Q: What does PBEsol give for NbCo₂Zn (space group Fm3̄m, cubic) (under biaxial strain of -1.2% in the (001) plane) (remark: without LO-TO splitting)?
A: The highest phonon wavenumber at q = 0 (without LO–TO splitting) is 240 1/cm.

Q: What does r2SCAN give for Cu2In (space group C2/c) (-1.2% biaxial strain in the (010) plane) (remark: without LO-TO splitting)?
A: The highest phonon wavenumber at q = 0 (without LO–TO splitting) is 214 1/cm.

Q: What does r2SCAN give for Y3Fe2Cd (space group P4/mmm) (remark: doubtful: it relaxed to a cell whose proportions differ from the given one's by over 8%; without LO-TO splitting)?
A: The highest phonon wavenumber at q = 0 (without LO–TO splitting) is 184 1/cm.

Q: What does r2SCAN give for NaGaAs (space group C2/m) (+3.38% shear strain between [001] and [010]) (remark: without LO-TO splitting)?
A: The highest phonon wavenumber at q = 0 (without LO–TO splitting) is 263 1/cm.

Task: estimate the HSE06 result for YAg2GaS4 (space group I-4) (remark: without LO-TO splitting).
Answer: highest phonon wavenumber at q = 0 (without LO–TO splitting) 350 1/cm

Task: estimate the MACE-MPA-0 (machine-learned potential) result for SrRhGa (space group P4/nmm, tetragonal) (under biaxial strain of +1.5% in the (001) plane) (remark: without LO-TO splitting).
Answer: highest phonon wavenumber at q = 0 (without LO–TO splitting) 203 1/cm

Q: What does MACE-MPA-0 (machine-learned potential) give for Hg₆SSe₂Te₃ (space group Pm, monoclinic) (remark: without LO-TO splitting)?
A: The highest phonon wavenumber at q = 0 (without LO–TO splitting) is 211 1/cm.

Task: estimate the PBEsol result for ScAlN₂ (space group Pmm2, orthorhombic) (remark: without LO-TO splitting).
Answer: highest phonon wavenumber at q = 0 (without LO–TO splitting) 756 1/cm

Task: estimate the SevenNet-l3i5 (machine-learned potential) result for HfZrNi₂ (space group Amm2, orthorhombic) (remark: without LO-TO splitting).
Answer: highest phonon wavenumber at q = 0 (without LO–TO splitting) 192 1/cm

Task: estimate the PBEsol result for LiMgPtSn (space group F4̄3m, cubic) (remark: without LO-TO splitting).
Answer: highest phonon wavenumber at q = 0 (without LO–TO splitting) 346 1/cm

Task: estimate the SevenNet-0 (machine-learned potential) result for SbRhF6 (space group R-3) (remark: without LO-TO splitting).
Answer: highest phonon wavenumber at q = 0 (without LO–TO splitting) 439 1/cm

Q: What does HSE06 give for A15 Mo₃Sn (under biaxial strain of -1% in the (001) plane) (remark: without LO-TO splitting)?
A: The highest phonon wavenumber at q = 0 (without LO–TO splitting) is 262 1/cm.